| compound | symmetry | system | method | remark | result |
|---|---|---|---|---|---|
| B$_4$N$_3$Sb | P3m1 | - | GFN1-xTB (tight binding) | - | calculated band-gap energy 0.00 eV |
| SSeTi | - | 2D sheet | DFT-PBE | doubtful | vacuum work function 5.40 eV |
| AlN$_4$Sc$_3$ | C2/m | -0.8% biaxial strain in the (001) plane | DFT-PBEsol | - | longest Sc bond length in the first coordination shell 2.247 angstrom; perpendicular strain ε$_⊥$ along the (001) normal 0.497 % |
| CdClGaS$_2$ | P2/m | - | HSE06@PBE | - | calculated band-gap energy 1.52 eV |
| KBe2BO3F2 | R32 | started as C2 | rSCAN | doubtful: it includes the strain energy of another functional's geometry | relative energy E$_{rel}$ (reference: R32 structure) -0.010 meV per atom |
| Sb4Se3Te3 | - | sheet, +0.75% uniaxial strain along a shortest lattice vector | LAK | - | IP 5.22 eV |
| Mo$_2$S$_3$Se | - | 2D sheet, +1.6% uniaxial strain along a shortest lattice vector, other dimensions held | GFN1-xTB (tight binding) | - | conduction-band effective mass 0.54 m₀ |
| AgAsMnS$_3$ | Cc | on the lattice of AgHgAsS3 | DFT-PBE | doubtful | directional harmonic mean hole mass ⟨1/m$_h$*⟩⁻¹ 0.830 m₀ |
| MoTaSi2 | R-3m | - | DFT-PBEsol | - | E$_f$ 0.08 eV/atom |
| As$_2$Co$_2$Sr | I4/mmm | +6.75% shear strain between [001] and [110] | DFT-PBE | - | total magnetic moment per atom 0.18 μB/atom |
| Nb$_3$SbSnTi$_3$ | R3 | - | PET-OMat-S (machine-learned potential) | - | E$_f$ -0.30 eV/atom |
| CoH$_5$LiSc | P4/nmm | -1.5% biaxial strain in the (001) plane | PET-OMat-S (machine-learned potential) | - | E$_{strain}$ 1.818 meV per atom; average in-plane normal stress (+ tensile, − compressive) -2.465 GPa |